DFT results

C$_{18}$H$_{16}$O$_5$ in P$\bar{1}$ by r2SCAN+rVV10 => d$_{NN}$(C–H) 1.08 Å, d$_{NN}$(C–O) 1.23 Å, C–C nearest-neighbor distance 1.35 Å
SrCu$_2$GaS$_4$ in I$\bar{4}$2m by r2SCAN => elastic modulus c$_{11}$ 128 GPa, elastic modulus c$_{12}$ 73.5 GPa, elastic modulus c$_{13}$ 43.4 GPa, elastic modulus c$_{33}$ 69.3 GPa, elastic modulus c$_{44}$ 29.0 GPa, elastic modulus c$_{66}$ 33.8 GPa
Sc$_2$ZrZnC in P4/mmm by r2SCAN => d$_{NN}$(Sc–C) 2.23 Å, d$_{NN}$(Zr–C) 2.28 Å, d$_{NN}$(Zr–Zn) 3.15 Å
HfPd$_5$Cu$_2$ in I4/mmm by r2SCAN => bulk elastic modulus 183 GPa
MnCuGa in P$\bar{6}$2m by r2SCAN => atomic volume 13.8 A^3/atom
CsPSeS$_2$ in Immm by r2SCAN+rVV10 => energy spacing of the two uppermost valence bands 0.00 eV
Sr$_2$LaAgSe$_4$ in P2/m by r2SCAN+rVV10 => E_above_hull 89 meV per atom, E$_{coh}$ 4.63 eV per atom, calculated density 5.40 g cm⁻³
Na$_3$Tl$_3$MgCl$_8$ in R$\bar{3}$m by r2SCAN+rVV10 => 6s-projected electron count per Tl site in the occupied bands 1.9, Tl 6s-band center vs. VBM (occupied states) -3.22 eV, 6p-projected electron count per Tl site in the occupied bands 0.8, 3p-projected electron count per Cl site in the occupied bands 5.6, Cl 3p-band center vs. VBM (occupied states) -1.92 eV
Pd$_8$AuAs$_2$ in C2/m by r2SCAN => absorptive part ε$_2$ of the interband dielectric function averaged from 800 to 2500 nm 39
Zn$_4$B$_2$S$_6$O$_{25}$ in P$\bar{3}$ by r2SCAN shifted to the HSE06 gap => ordinary refractive index at 589 nm 1.65, index of refraction for c-polarized light (589 nm) 1.67
Gd$_2$ICl$_5$ in Pm by r2SCAN+rVV10 => average atomic basin volume of gadolinium from Bader analysis 16.1 Å3, average atomic basin volume of iodine from Bader analysis 42.2 Å3, average atomic basin volume of chlorine from Bader analysis 27.0 Å3
Ni3RuGa4 in P4/mmm by r2SCAN => interband contribution to ε$_2$ at 0.5 eV 45, interband contribution to ε$_2$ at 0.75 eV 31, interband contribution to ε$_2$ at 1 eV 28, interband contribution to ε$_2$ at 1.25 eV 16, interband contribution to ε$_2$ at 1.5 eV 15, interband contribution to ε$_2$ at 2 eV 16
YCoF$_6$ in C2 by r2SCAN+U => atomic volume 13.9 A^3/atom
BiThTe in P4/nmm by r2SCAN+rVV10 => mean net atomic charge of Bi from Bader analysis -0.61 e, mean net atomic charge of Th from Bader analysis 1.80 e, mean net atomic charge of Te from Bader analysis -1.18 e
NaZnCo$_2$F$_8$ in Cmmm by r2SCAN+U => antiferromagnetic ordering temperature 15 K, magnetic ordering temperature in the mean-field approximation 167 K, Curie–Weiss θ 149 K
K$_3$Cr$_2$Cl$_7$ in I4/mmm by r2SCAN+U+rVV10 => magnetic moment per atom 0.67 μB per atom
K$_3$CeU$_3$Te$_8$ in R$\bar{3}$m by r2SCAN+rVV10 => atomic volume 38.7 A^3/atom
MgCo$_4$P$_{12}$O$_{36}$ in P1 by r2SCAN+U => E_above_hull 60 meV per atom, calculated density 3.16 g cm⁻³
C$_{24}$H$_{20}$AsI in I$\bar{4}$ by r2SCAN+rVV10 => conduction-band effective mass 7.30 m_0
WMo$_3$Te$_2$Se$_6$ in P$\bar{6}$m2 by r2SCAN+rVV10 => zz component of the W electric-field-gradient tensor in its principal axis system -11.2 ×10²¹ V/m², tungsten electric field gradient (EFG) asymmetry parameter 0.00, zz component of the Te electric-field-gradient tensor in its principal axis system -14.3 ×10²¹ V/m², tellurium electric field gradient (EFG) asymmetry parameter 0.00
CaCu$_2$F$_6$ in I4/mmm by r2SCAN+U => E_above_hull 77 meV per atom, calculated density 4.24 g cm⁻³
SrAlSiN$_3$ in P2$_1$ by r2SCAN => modulus of rigidity (G) 102 GPa, elastic modulus 255 GPa, lateral contraction ratio ν 0.25, calculated density 4.18 g cm⁻³, bulk modulus B 172 GPa, universal elastic anisotropy (A$_U$) 0.46 [experiment: SrAlSiN3 (orthorhombic, Cmc21): density = 4.145 g/cm³ (calculated from X-ray cell)]
KGd$_2$CuMo$_4$O$_{16}$ in C2/c by r2SCAN => bulk elastic modulus 58 GPa
Zn7P10 in Fdd2 by r2SCAN => bulk-to-shear modulus ratio 1.60, speed of longitudinal sound waves 5.78 km/s, transverse sound velocity 3.37 km/s, average elastic wave velocity v$_m$ 3.74 km/s, Debye characteristic temperature 425 K, minimal lattice thermal conductivity (k$_{min}$) 1.0 W/(m·K)